DFT results

A surface Ir atom (bonded to 9 Ir, and to O of the adsorbate; 1.2 Å below the adsorbate-free surface's top heavy atom; Ir-Ir 2.66 to 2.75 Å, Ir-adsorbate O 2.05 Å) beside reacted acetic acid (split into C2H3O (on Ir and O) and OH (on Ir)) on 0.25 ML O(fcc)/Ir(111)-(2×2) (0.98 nm⁻² coverage) was studied in RPBE ΔSCF on r2SCAN+rVV10 geometries (remark: other products may be lower), where its Ir 4f7/2 BE (vs. EF, one-point calibration to experiment) equals 60.63 eV and its Ir 4f7/2 binding energy shift relative to the substrate peak equals -0.18 eV.